First-principles data

Within DFT-r2SCAN, LaRuPO (P4/nmm) (remark: metallic, and in good metals electrons carry most of the heat) is found to have a bulk-to-shear modulus ratio of 2.13, a P-wave velocity VP of 5.22 km/s, a transverse speed of sound of 2.80 km/s, an average sound velocity of 3.13 km/s, a θD of 359 K and a κ_min of 0.90 W/m·K. VTeSe4 (P-1, No. 2) was studied in r2SCAN+rVV10, where its n(V 3d) per atom summed over filled states equals 3.8, its occupied V 3d band center relative to the Fermi level equals -2.36 eV, its n(Te 5s) per atom summed over filled states equals 1.9, its occupied Te 5s band center relative to the Fermi level equals -10.93 eV, its n(Te 5p) per atom summed over filled states equals 4.1 and its occupied Te 5p band center relative to the Fermi level equals -2.43 eV. AuBaSb2 (Cmcm, No. 63) was studied in r2SCAN+rVV10, where its λ at the reflectance dip equals 440 nm and its reflectance at the local minimum of the reflection spectrum equals 42 %. LaRuRhAs2 (I-4m2) was studied in DFT-r2SCAN, where its real part of the dielectric function at 633 nm equals 3.8 and its imaginary relative permittivity (2nk) at 633 nm equals 18. Au4MgPu3 (Pmmm, No. 47) was studied in DFT-r2SCAN, where its NN Mg–Au separation equals 2.89 Å, its NN Pu–Au separation equals 3.15 Å and its closest Pu–Pu contact distance equals 3.15 Å. Within DFT-r2SCAN, RhMgBa3O6 (R-3c, No. 167) is found to have a net magnetic moment μ of 0.09 μB per atom. Within DFT-r2SCAN, Rb2CrH5 (P4/mmm) is found to have a net magnetic moment μ of 0.00 μB per atom. Within DFT-r2SCAN, SrPd2Ge (P63/mmc) is found to have a hyperbolic window width of 0.76 eV and a mean ε2 over 800–2500 nm (interband only, no Drude term) of 5.3.